DFT results

GGA-PBEsol run on Ga3AlSb2As2 (P3m1) finished: density of electronic states g(E) within roughly 0.2 eV on either side of the Fermi level = 0.032 states/eV per atom
PET-OMat-S (machine-learned potential) run on GaAlAsSb (R3m), ε_biax = +0.8% in the (0001) plane finished: atomic volume = 27.4 A^3/atom
GGA-PBEsol run on LiZnP (F-43m), +1% uniaxial strain along [001] finished: mass per unit volume = 3.762 g/cm3, avg. NN distance r_NN = 2.456 Å, shortest bond length from Zn to its first coordination sphere = 2.456 Å, maximum distance from Zn to its first-shell neighbors = 2.456 Å
rev-vdW-DF2 run on SnPb4SSe4 (I4mm), -1% uniaxial strain along [100] finished: computed band gap = 0.00 eV
GGA-PBE run on ordered Ga₀.₅Al₀.₅Sb (P-4m2) finished: lowest Γ-point phonon frequency excluding acoustic modes (imaginary reported as negative) = 58.97 cm-1
GGA-PBE run on Er₅Pr₃Ni₂Sn₂ (F-43m) finished: E_form = -0.39 eV atom⁻¹
GGA-PBEsol run on HfGeSi4N8 (Pm), +1.5% uniaxial strain along [010] finished: a = 7.828 Å, b = 3.057 Å, length of lattice vector c = 7.855 Å, mass per unit volume = 4.757 g/cm3, avg. NN distance r_NN = 1.764 Å, shortest bond length from Hf to its first coordination sphere = 1.955 Å
GFN1-xTB (tight binding) run on NbMo₃S₇Se (P3m1), ε_biax = -1% in the (0001) plane (remark: doubtful: it relaxed to a cell whose proportions differ from the given one's by over 8%) finished: atomic volume = 17.3 A^3/atom
GGA-PBE run on Be (P6₃/mmc), under biaxial strain of +1.6% in the (0001) plane, other dimensions fixed finished: density of electronic states g(E) within roughly 0.2 eV on either side of the Fermi level = 0.069 states/eV per atom
r²SCAN run on HfZrSiO6 (P3m1) finished: mass per unit volume = 7.360 g/cm3, avg. NN distance r_NN = 1.983 Å, a = 3.562 Å, length of lattice vector c = 8.085 Å, average of the 8 shortest interatomic distances from the Si site = 2.017 Å
rSCAN run on TaSbO₅ (Pm) finished: computed band gap = 2.19 eV
GGA-PBE run on ordered HgS₀.₅Se₀.₅ (P3m1) finished: atomic volume = 28.9 A^3/atom
PBE+D3(BJ) run on In3Al3N4P2 (P3m1) finished: E_form = -0.41 eV atom⁻¹
PET-OMAD-S+D3(BJ) (machine-learned potential) run on 4H-SiC, ε_biax = -1.2% in the (0001) plane finished: strain energy per atom = 5.537 meV/atom, average in-plane stress (tensile positive) = -7.396 GPa
GW (G0W0@PBE) run on SnGeSi₂O₈ (Cmm2) finished: computed lowest direct bandgap = 4.703 eV
GGA-PBE run on Cd₂SbBr (R-3m) finished: density of electronic states g(E) within roughly 0.2 eV on either side of the Fermi level = 0.282 states/eV per atom, average v_F = 6.879 10⁵ m/s